DFT results

Task: estimate the PBEsol result for the (10-10) surface of Sc3CoAl3Sn2 (space group P-62m) (18.0 Å film).
Answer: workfunction 3.9 eV

Q: What does HSE06 give for the (001) surface of Ti2MoC3 (space group Pnma) (4.6 Å film)?
A: The workfunction is 4.2 eV.

Task: estimate the r²SCAN+D3(BJ) result for Mo4ReS8Se2 (space group Cm).
Answer: average volume per atom 18 Å3/atom

Task: estimate the PBEsol result for the Cd_V defect in β-BaV2P4O14 (1 out of 4).
Answer: ΔE_sub 2.2 eV

Q: What does r²SCAN0 give for the neutral V_H defect (1-fold site) in K3PdH5 (space group P4/mbm) (36-atom supercell)?
A: The theoretical largest gap near EF is 2.635 eV, the theoretical energy gap between occupied and unoccupied states is 2.635 eV, the total spin moment per cell is 1 Bohr magnetons and the largest local magnetic moment (spin contribution) is 0.219 Bohr magnetons.

Q: What does PBEsol give for the (110) surface of BaIr8P4 (space group I4/m) (14.6 Å film)?
A: The workfunction is 5.3 eV.

Task: estimate the PBEsol result for a (100) slab of RbIO2F2 (rubidium difluoroiodate) (space group Pca2_1) (t_film = 4.2 Å).
Answer: ionisation energy 6.8 eV

Task: estimate the r2SCAN result for the neutral V_Ga defect (site 2 of 5) in InGa5As4Sb2 (space group P3m1) (36-atom supercell, referenced to the pure elements) (remark: doubtful).
Answer: defect formation enthalpy ΔHf 2.2 eV